Calculated properties

Q: What does RPBE on r²SCAN+rVV10 geometries give for a shorted capacitor of polar (Pca21) ZrO2 (111) between Ru(0001) electrodes (6 cation planes thick, hcp Ru strained to fit the film, abrupt single-domain model, polarization counted from cubic fluorite, with 1 O added for each outermost cation at its top interface, polarized away from the top interface) (remark: not checked against measurements; includes any change in the interface's reconstruction)?
A: The relative formation energy ΔE_f (stoichiometric interface as zero, O₂ reservoir at 0 K, uncorrected) is -1.85 eV per O added.